LAK on r2SCAN geometries run on amorphous mixed oxide of indium, gallium and zinc in the atomic proportions 1:2:1, In atom (bonded to 6 O at 2.04 to 2.38 Å), pristine structure from quench run 3 (remark: such values missed their lab check, which had only other elements; a learned potential made the glass) finished: indium-115 quadrupolar coupling C_Q = -335 MHz
r2SCAN+rVV10 run on W(110) (clean surface), HCOOH adsorbed, surface cell area 1.13 nm² finished: minimum C(molecule)–W(surface) distance = 2.19 Å, minimum O(molecule)–W(surface) distance = 2.11 Å, maximum adsorption-induced C–O bond stretching in the molecule = 20 %, q_Bader of the adsorbed molecule = -1.08 e